DFT results

tetragonal Be$_{2}$Ge$_{2}$Th (I4/mmm) by r²SCAN → density 7.89 g/cm3, ΔE vs. competing phases 88 meV/atom, cohesive energy 4.60 eV per atom, density of states at the Fermi level 0.25 per eV per atom
monoclinic Cs$_{2}$S$_{5}$Si$_{2}$ (C2) by r2SCAN+rVV10 → density 3.30 g/cm3, ΔE vs. competing phases 71 meV/atom, cohesive energy 4.09 eV per atom
orthorhombic HgO$_{2}$Sr (Pnnm) by r²SCAN → density 7.48 g/cm3, cohesive energy 3.76 eV per atom
orthorhombic MoO$_{3}$Sr (Imma) by r²SCAN → density 6.09 g/cm3, ΔE vs. competing phases -8 meV/atom, cohesive energy 5.83 eV per atom, density of states at the Fermi level 0.30 per eV per atom [experiment: MoO3Sr (cubic perovskite, Pm-3m): density = 6.127 g/cm³ (theoretical density)]
monoclinic ClLuO (C2/m) by r²SCAN → density 6.34 g/cm3, ΔE vs. competing phases 37 meV/atom, cohesive energy 6.17 eV per atom
orthorhombic EuGeIr (Pnma) by PBE → density 11.50 g/cm3, ΔE vs. competing phases 12 meV/atom, cohesive energy 5.00 eV per atom, density of states at the Fermi level 1.35 per eV per atom
Ag$_{3}$BO$_{3}$-II by r²SCAN → density 6.25 g/cm3, cohesive energy 4.32 eV per atom
hexagonal AuCdZr (P$\bar{6}$2m), no spin by r²SCAN → density 11.07 g/cm3, cohesive energy 3.81 eV per atom, density of states at the Fermi level 0.68 per eV per atom
tetragonal Be$_{2}$Co$_{2}$Gd (I4/mmm) by r²SCAN → density 7.26 g/cm3, cohesive energy 4.21 eV per atom, density of states at the Fermi level 0.25 per eV per atom
tetragonal Mg$_{3}$Te$_{4}$Tl$_{2}$ (P4$_{2}$/nnm) by r2SCAN+rVV10 → density 5.57 g/cm3, ΔE vs. competing phases 68 meV/atom, cohesive energy 2.97 eV per atom
LiCr2O4 (Pmc21) by r2SCAN+U → density 4.36 g/cm3
orthorhombic BrCoI (Pna2$_{1}$) by r²SCAN → density 4.29 g/cm3, cohesive energy 2.90 eV per atom
tetragonal Cl$_{7}$CsTi$_{2}$ (I4$_{1}$/amd) by r2SCAN+U+rVV10 → density 3.07 g/cm3, ΔE vs. competing phases 28 meV/atom
Pd2TeCl2 (Imm2) by optB86b-vdW → density 6.08 g/cm3, ΔE vs. competing phases 118 meV/atom, density of states at the Fermi level 0.22 per eV per atom
trigonal BLaO$_{5}$Si (P3$_{1}$21) by r²SCAN → density 4.67 g/cm3, ΔE vs. competing phases -25 meV/atom, cohesive energy 6.87 eV per atom
orthorhombic S$_{3}$ScTh (Cmcm) by r2SCAN+rVV10 → density 5.83 g/cm3, ΔE vs. competing phases 20 meV/atom, cohesive energy 6.24 eV per atom, density of states at the Fermi level 0.28 per eV per atom